Calculated properties

| compound | symmetry | system | method | surface energy [J/m²] | measured |
|---|---|---|---|---|---|
| TiO₂ | C2/m, monoclinic | (001) surface plane | r2SCAN | 0.47 | TiO2 (rutile, P42/mnm): mean surface energy = 2.2 J/m² (anhydrous surface) |
| ReNbTa | I4mm, tetragonal | (110) surface plane | PBEsol | 3.08 | - |
| ZnWN2 | P63/mmc | (0001) surface | r2SCAN | 1.51 | - |
| BiInLaAs | P2₁/m, monoclinic | (001) surface plane | r2SCAN+rVV10 | 0.80 | - |
| CuRhSi | Pnma, orthorhombic | (013) surface plane | r2SCAN | 1.46 | - |
| Ag6Ge6Sb5AsSe18 | P1 | (01-1) surface | r2SCAN | 0.28 | - |
| ordered GeAs₁.₅P₀.₅ | Pmm2, orthorhombic | (001) surface plane | r2SCAN | 0.08 | - |
| Ta₂Hf₃Si₃B | P6₃/mcm, hexagonal | (0001) surface plane | r2SCAN | 2.65 | - |